According to r2SCAN+rVV10, AgInI2 (I4/mcm) has a bulk modulus B of 24 GPa.

At the r²SCAN level, BaNb2O5 (Cmmm, No. 65) shows an E_form of -3.00 eV atom⁻¹.

At the r²SCAN level, LuGeO3 (P41212, No. 92) shows a volume of 13.1 A^3/atom.

According to r²SCAN, ScCuAl2 (Fm-3m, No. 225) has a volume of 15.9 A^3/atom.

At the r²SCAN level, an interstitial hydrogen atom in CaGa2Si2 (P-3m1, No. 164) (remark: in a cell of 15 atoms) shows a H–host binding energy for a single guest atom of -0.24 eV and an effective volume of one added hydrogen atom of 4.1 Å3.

According to r²SCAN, In3GaN4 (Pmn21) has a hydrogenic donor binding energy of 5.0 meV, an effective donor Bohr radius aD of 110.7 Å and a static dielectric constant for point-charge screening of 13.0.

According to r²SCAN, Mn2NbGa (Cmcm, No. 63) has a net spin moment of 0.00 μB per atom.

At the HSE06 level, Mg3Cd2S5 (I-4m2, No. 119) shows a theoretical electronic band gap of 3.14 eV.

According to r2SCAN+U, LuWO4 (P2/c, No. 13) has a volume of 11.8 A^3/atom.

At the LDA level, GaSnTaO6 (P42nm, No. 102) shows a shear elastic modulus of 105 GPa and a modulus of elasticity of 272 GPa.

At the r2SCAN+U level, Ni2MoO6 (Pbcn, No. 60) shows a shear elastic modulus of 51 GPa and a modulus of elasticity of 136 GPa.

At the r2SCAN+U+rVV10 level, the (101) facet of VO2F (P21/c, No. 14) shows a surface energy σ of 0.27 J/m².

According to r2SCAN+rVV10, CsK5Mg6F18 (P4/mmm, No. 123) has a shear elastic modulus of 51 GPa and a modulus of elasticity of 127 GPa.

According to r²SCAN, Pd2GaSn3 (I-42d, No. 122) has a shear elastic modulus of 25 GPa and a modulus of elasticity of 67 GPa.

According to TASK, NdB3C3 (Pm-3n, No. 223) (remark: 4f levels left out) has a theoretical difference between the minimum direct gap and the fundamental gap with the TASK functional of 1.28 eV.

At the r²SCAN level, matlockite-type SmOCl shows a self-trapping energy for holes of 0.53 eV and a depth of the hole polaron level of 1.36 eV.